Computed values

Compound	System	Functional	Remark	Result
CsCl-type AuCd	r2SCAN structure	PBEsol + Boltzmann transport with a constant mean free path	the same calculation in r2SCAN missed its lab check; the lattice has imaginary phonons at 295 K in one or more functionals; the mean Hall coefficient's sign depends on the scattering that is assumed	apparent carrier density from the size of the mean Hall coefficient at 295 K 14.8 ×10²² cm⁻³; Hall mobility at 295 K per nm of mean free path 0.455 cm²/(V s)
Ni/Si-terminated L12 Ni3Si(100) with a flat, clean surface	primitive surface cell	r2SCAN	-	relaxation of the top interlayer spacing (negative if it contracts) -2.7 %